Simulation summary

compound & space group & case & theory & average nearest-neighbor distance ⟨d$_{NN}$⟩ [Å] & distance from platinum to the closest atom in its first coordination shell [Å] & first-shell Pt bond distance (max.) [Å] \\
\hline
Pt2RbCs3Cl12 & P-4m2, no. 115 & +6.75% shear deformation between [001] and [100] & DFT (PBE) & 2.635 & 2.349 & 2.355 \\